Calculated properties

Crystal; Space group; Theory; avg. NN distance at the Ir site (4 neighbors) [Å]
Pt3IrSi2; Cm; r²SCAN; 2.430